Calculated properties

DD-r2SCANH gives potassium pyrophosphate (K₄P₂O₇) [P6₃/mmc] a DD-r²SCANH direct–fundamental gap difference E_g,dir − E_g of 0.00 eV.
DD-r2SCANH with spin-orbit coupling gives BaTiN2 [P4/nmm] a DD-r²SCANH direct–fundamental gap difference E_g,dir − E_g of 0.18 eV.
DD-r2SCANH with spin-orbit coupling predicts that MgBe₂Te₃ [Cc] has a DD-r²SCANH direct–fundamental gap difference E_g,dir − E_g of 0.59 eV.
DD-r2SCANH predicts that Ca₂Ni₃O₈ [C2/m] has a DD-r²SCANH direct–fundamental gap difference E_g,dir − E_g of 0.26 eV.
DD-r2SCANH with spin-orbit coupling predicts that ordered CuAlSe₀.₅S₁.₅ [C2] has a DD-r²SCANH direct–fundamental gap difference E_g,dir − E_g of 0.00 eV.
DD-r2SCANH with spin-orbit coupling predicts that TlAlTe₂ [I4/mcm] has a DD-r²SCANH direct–fundamental gap difference E_g,dir − E_g of 0.01 eV.
DD-r2SCANH with spin-orbit coupling predicts that AgInSnSe₄ [I-4] has a DD-r²SCANH direct–fundamental gap difference E_g,dir − E_g of 0.00 eV.
DD-r2SCANH with spin-orbit coupling gives NaSrZrSbO6 [F-43m] a DD-r²SCANH direct–fundamental gap difference E_g,dir − E_g of 0.05 eV.